Computed values

- CsK2Rb2F5 (space group C2/m), -1% uniaxial strain along [001]: PET-OMat-S (machine-learned potential) volume 23.0 Å³ per atom
- intermetallic Ta10MoW (space group No. 12): PET-MAD-S 1.6 (machine-learned potential) volume 17.7 Å³ per atom
- molybdenum diphosphide (MoP2) (space group No. 12): r²SCAN+SOC formation energy -0.52 eV per atom
- TiVC (space group P4/nmm): MACE-MPA-0 (machine-learned potential) formation energy -0.61 eV per atom